Computed values

crystal  symmetry  method  highest polar longitudinal optical phonon frequency [cm-1]
MnSn2(BO3)2  C2/m  r2SCAN+U+rVV10 and HSE06  1403
InO(OH)  No. 31  r2SCAN meta-GGA  2818
rhombohedral SbI3  No. 148  r2SCAN and r2SCAN+rVV10  180
AgBiO2  No. 11  r2SCAN and r2SCAN+rVV10  635
SrMg2MoN4  No. 31  r2SCAN meta-GGA  905
LiCrSi2O6 pyroxene  No. 15  r2SCAN+U and HSE06  1201
zinc-blende GeSi  F-43m  r2SCAN meta-GGA  416
Ca4Al2Si2O11  No. 5  r2SCAN meta-GGA  1142
CaSeO4  No. 64  r2SCAN meta-GGA  956
EuCrTeO6  No. 163  PBEsol+U  711
ordered Mg0.5Cd0.5Se  No. 8  r2SCAN and r2SCAN+rVV10  322
MgMo2O4  Fd-3m  PBEsol+U  653